compound, symmetry, case, functional, remark, result
ordered W0.75Mo0.25S0.5Se1.5, P3m1, -, DFT (LDA), -, hole effective mass (harmonic mean over directions) 1.077 mₑ
Al2CuRh, P4mm, -, PET-OMat-S (machine-learned potential), -, wavenumber of the lowest-lying optical phonon at the Brillouin zone centre (negative if imaginary) 135.2 cm-1
Se, Pmc21, at 4 GPa, PBE+D4, doubtful, density of states N(E) averaged over approximately EF ± 0.2 eV 0.438 states/eV per atom; avg. Fermi velocity vF 12.66 10⁵ m/s; enthalpy difference with respect to the P3221 structure 46.32 meV/atom
zircon-type scandium arsenate, -, -, DFT-r2SCAN, -, calculated smallest direct gap 4.347 eV
C9Si7, Pmm2, at 1.5 GPa, DFT-r2SCAN, -, density of states N(E) averaged over approximately EF ± 0.4 eV 0.049 states/eV per atom
BiGeSbTe4, P2, +2.4% biaxial strain in the (001) plane, DFT (LDA), -, E(ε) − E(0) 5.536 meV/atom; average in-plane stress (tensile positive) 1.119 GPa
Sr2HfTiO6, Pmm2, -, mBJ, doubtful, hole effective mass (harmonic mean over directions) 1.473 mₑ
As3BiSn6, R-3m, -, DFT-PBEsol, -, heat of formation 0.17 eV atom⁻¹